Simulation summary

| crystal | symmetry | system | method | volume [Å³ per atom] |
|---|---|---|---|---|
| CaLu2(NO3)8 | I-4 | - | hybrid DFT (HSE06) | 19.6 |
| CuAlSn2O6 | Pc | - | r2SCAN+rVV10 | 11.8 |
| yttrium cobalt silicide Y4CoSi2 | P-6 | - | DFT (r2SCAN) | 23.1 |
| yttrium copper iron oxide Y2CuFeO5 | Pnma | - | r2SCAN+U | 13.8 |
| SrGe2O4 | P21/c | - | DFT (r2SCAN) | 16.1 |
| Cu2ScAlCr8S16 | P-4m2 | - | DFT (r2SCAN) | 17.9 |
| ordered ScSb0.5As0.5 | P63/mmc | - | DFT (r2SCAN) | 23.0 |
| lithium ruthenium germanide LiRuGe | Cmcm | - | DFT (r2SCAN) | 13.3 |
| copper thorium oxide Cu6ThO8 | Fm-3m | - | DFT (r2SCAN) | 13.8 |
| Ir2SiO6 | P21 | - | DFT (r2SCAN) | 10.9 |
| silver gallium tin oxide AgGaSnO2 | P1 | NSP calculation | r2SCAN+rVV10 | 14.2 |
| LaRhB | C2/m | - | DFT (r2SCAN) | 17.7 |
| Ti-Nb-Al compound Ti2NbAl2 | Pmn21 | - | DFT (PBEsol) | 16.1 |
| ordered Mg0.25Hg0.75O | C2 | - | r2SCAN+rVV10 | 14.3 |
| PtGa2SiS6 | P42/m | - | HSE06+D3 | 19.6 |
| mercury iridium oxide Hg3IrO6 | R-3c | - | DFT (r2SCAN) | 15.6 |